Calculated properties

Crystal; Symmetry; Functional; Remark; Result
Tl3Sm2TmSe6; No. 12; r2SCAN+rVV10; 4f levels left out; "calculated minimum direct energy gap 1.91 eV; calculated band gap including spin-orbit coupling 1.33 eV; calculated min. direct gap (incl. SOC) 1.73 eV"
LiBaYBr6; P-31c; HSE06 hybrid DFT; -; "calculated minimum direct energy gap 5.63 eV; calculated band gap including spin-orbit coupling 5.45 eV; calculated min. direct gap (incl. SOC) 5.57 eV"
NaLi3MnH6; No. 166; HSE06 hybrid DFT; -; calculated minimum direct energy gap 2.61 eV
MgIn4S7; No. 164; HSE06 hybrid DFT; -; "calculated minimum direct energy gap 2.09 eV; calculated band gap including spin-orbit coupling 1.68 eV"
CaAgScS3; Cmcm; HSE06 hybrid DFT; -; "calculated minimum direct energy gap 2.38 eV; calculated band gap including spin-orbit coupling 2.23 eV"
BaSrMnS3; No. 62; HSE06 hybrid DFT; -; calculated minimum direct energy gap 2.77 eV
Ba3SrO4; Cmmm; GW (G0W0 from r2SCAN); -; "calculated minimum direct energy gap 3.96 eV; quasi-particle pole strength at the valence band top 0.75; quasiparticle weight at the conduction band minimum 0.84; calculated band gap including spin-orbit coupling 3.87 eV; calculated min. direct gap (incl. SOC) 3.87 eV"
Rb3TbHo2O6; C2/m; HSE06 hybrid DFT; 4f levels left out; calculated minimum direct energy gap 5.18 eV